Calculated properties

Task: estimate the scalar-relativistic r2SCAN result for a single gas-phase pair of neutral B and Bi atoms (lowest-lying electronic state obtained).
Answer: energy of the highest occupied orbital at an internuclear distance of 0.5 Å -6.31 eV, energy of the highest occupied orbital at an internuclear distance of 0.6 Å -6.95 eV, energy of the highest occupied orbital at an internuclear distance of 0.7 Å -6.98 eV, energy of the highest occupied orbital at an internuclear distance of 0.8 Å -7.11 eV, energy of the highest occupied orbital at an internuclear distance of 0.9 Å -7.24 eV and energy of the highest occupied orbital at an internuclear distance of 1 Å -7.30 eV

Q: What does scalar-relativistic r2SCAN give for a single gas-phase pair of neutral F and Cs atoms (lowest-lying electronic state obtained)?
A: The energy of the highest occupied orbital at an internuclear distance of 1.8 Å is -5.29 eV and the energy of the highest occupied orbital at an internuclear distance of 2 Å is -5.59 eV.

Q: What does scalar-relativistic r2SCAN give for a single gas-phase pair of neutral C and Cu atoms (lowest-lying electronic state obtained)?
A: The energy of the highest occupied orbital at an internuclear distance of 1.5 Å is -5.25 eV.

Q: What does scalar-relativistic r2SCAN give for a single gas-phase pair of neutral Co and I atoms (lowest-lying electronic state obtained)?
A: The energy of the highest occupied orbital at an internuclear distance of 1.3 Å is -5.60 eV, the energy of the highest occupied orbital at an internuclear distance of 1.4 Å is -4.98 eV, the energy of the highest occupied orbital at an internuclear distance of 1.5 Å is -4.51 eV, the energy of the highest occupied orbital at an internuclear distance of 1.6 Å is -4.79 eV, the energy of the highest occupied orbital at an internuclear distance of 1.8 Å is -4.69 eV and the energy of the highest occupied orbital at an internuclear distance of 2 Å is -4.67 eV.

Q: What does scalar-relativistic r2SCAN give for a single gas-phase pair of neutral Mg and Se atoms (lowest-lying electronic state obtained)?
A: The energy of the highest occupied orbital at an internuclear distance of 1.8 Å is -5.57 eV, the energy of the highest occupied orbital at an internuclear distance of 2 Å is -5.22 eV and the energy of the highest occupied orbital at an internuclear distance of 2.2 Å is -4.98 eV.

Task: estimate the scalar-relativistic r2SCAN result for a single gas-phase pair of neutral P and Ta atoms (lowest-lying electronic state obtained).
Answer: energy of the highest occupied orbital at an internuclear distance of 2 Å -5.40 eV

Task: estimate the scalar-relativistic r2SCAN result for a single gas-phase pair of neutral Ti and Y atoms (lowest-lying electronic state obtained).
Answer: energy of the highest occupied orbital at an internuclear distance of 2 Å -3.10 eV and energy of the highest occupied orbital at an internuclear distance of 2.2 Å -2.90 eV

Task: estimate the scalar-relativistic r2SCAN result for an isolated pair of neutral B and Al atoms (lowest electronic state found).
Answer: energy of the highest occupied orbital at an internuclear distance of 0.7 Å -6.22 eV, energy of the highest occupied orbital at an internuclear distance of 0.8 Å -6.14 eV, energy of the highest occupied orbital at an internuclear distance of 0.9 Å -6.15 eV, energy of the highest occupied orbital at an internuclear distance of 1 Å -6.11 eV, energy of the highest occupied orbital at an internuclear distance of 1.1 Å -5.66 eV and energy of the highest occupied orbital at an internuclear distance of 1.2 Å -5.22 eV

Task: estimate the scalar-relativistic r2SCAN result for a single gas-phase pair of neutral Pd and Sb atoms (lowest-lying electronic state obtained).
Answer: energy of the highest occupied orbital at an internuclear distance of 0.8 Å -5.13 eV, energy of the highest occupied orbital at an internuclear distance of 0.9 Å -6.05 eV, energy of the highest occupied orbital at an internuclear distance of 1 Å -6.17 eV, energy of the highest occupied orbital at an internuclear distance of 1.1 Å -5.26 eV, energy of the highest occupied orbital at an internuclear distance of 1.2 Å -4.54 eV and energy of the highest occupied orbital at an internuclear distance of 1.3 Å -5.00 eV

Q: What does scalar-relativistic r2SCAN give for a single gas-phase pair of neutral O and Pt atoms (lowest-lying electronic state obtained)?
A: The energy of the highest occupied orbital at an internuclear distance of 0.5 Å is -4.48 eV, the energy of the highest occupied orbital at an internuclear distance of 0.6 Å is -5.31 eV, the energy of the highest occupied orbital at an internuclear distance of 0.7 Å is -4.86 eV, the energy of the highest occupied orbital at an internuclear distance of 0.8 Å is -4.59 eV, the energy of the highest occupied orbital at an internuclear distance of 0.9 Å is -4.38 eV and the energy of the highest occupied orbital at an internuclear distance of 1 Å is -4.33 eV.

Q: What does scalar-relativistic r2SCAN give for a single gas-phase pair of neutral Fe and Br atoms (lowest-lying electronic state obtained)?
A: The energy of the highest occupied orbital at an internuclear distance of 0.25 Å is -5.31 eV, the energy of the highest occupied orbital at an internuclear distance of 0.3 Å is -5.54 eV, the energy of the highest occupied orbital at an internuclear distance of 0.35 Å is -3.09 eV, the energy of the highest occupied orbital at an internuclear distance of 0.4 Å is -3.12 eV, the energy of the highest occupied orbital at an internuclear distance of 0.45 Å is -3.24 eV and the energy of the highest occupied orbital at an internuclear distance of 0.5 Å is -3.61 eV.

Q: What does scalar-relativistic r2SCAN give for a single gas-phase pair of neutral Br and Xe atoms (lowest-lying electronic state obtained)?
A: The energy of the highest occupied orbital at an internuclear distance of 1.3 Å is -2.26 eV, the energy of the highest occupied orbital at an internuclear distance of 1.4 Å is -2.21 eV, the energy of the highest occupied orbital at an internuclear distance of 1.5 Å is -2.17 eV, the energy of the highest occupied orbital at an internuclear distance of 1.6 Å is -2.12 eV, the energy of the highest occupied orbital at an internuclear distance of 1.8 Å is -2.21 eV and the energy of the highest occupied orbital at an internuclear distance of 2 Å is -3.17 eV.

Task: estimate the scalar-relativistic r2SCAN result for a single gas-phase pair of neutral Kr and Cd atoms (lowest-lying electronic state obtained).
Answer: energy of the highest occupied orbital at an internuclear distance of 1.3 Å -3.60 eV, energy of the highest occupied orbital at an internuclear distance of 1.4 Å -3.64 eV, energy of the highest occupied orbital at an internuclear distance of 1.5 Å -3.69 eV, energy of the highest occupied orbital at an internuclear distance of 1.6 Å -3.76 eV, energy of the highest occupied orbital at an internuclear distance of 1.8 Å -3.95 eV and energy of the highest occupied orbital at an internuclear distance of 2 Å -4.19 eV

Task: estimate the scalar-relativistic r2SCAN result for a single gas-phase pair of neutral Ar and Ga atoms (lowest-lying electronic state obtained).
Answer: energy of the highest occupied orbital at an internuclear distance of 0.5 Å -2.44 eV, energy of the highest occupied orbital at an internuclear distance of 0.6 Å -3.06 eV, energy of the highest occupied orbital at an internuclear distance of 0.7 Å -2.52 eV, energy of the highest occupied orbital at an internuclear distance of 0.8 Å -2.43 eV, energy of the highest occupied orbital at an internuclear distance of 0.9 Å -2.43 eV and energy of the highest occupied orbital at an internuclear distance of 1 Å -2.45 eV

Task: estimate the scalar-relativistic r2SCAN result for a system of two uncharged Y atoms in free space (lowest-lying electronic state obtained).
Answer: energy of the highest occupied orbital at an internuclear distance of 2.2 Å -2.72 eV, energy of the highest occupied orbital at an internuclear distance of 2.4 Å -2.72 eV and energy of the highest occupied orbital at an internuclear distance of 2.6 Å -3.22 eV

Task: estimate the scalar-relativistic r2SCAN result for a single gas-phase pair of neutral Be and Pt atoms (lowest-lying electronic state obtained).
Answer: energy of the highest occupied orbital at an internuclear distance of 0.45 Å -4.00 eV, energy of the highest occupied orbital at an internuclear distance of 0.5 Å -4.05 eV, energy of the highest occupied orbital at an internuclear distance of 0.6 Å -4.10 eV, energy of the highest occupied orbital at an internuclear distance of 0.7 Å -4.12 eV, energy of the highest occupied orbital at an internuclear distance of 0.8 Å -4.04 eV and energy of the highest occupied orbital at an internuclear distance of 0.9 Å -3.67 eV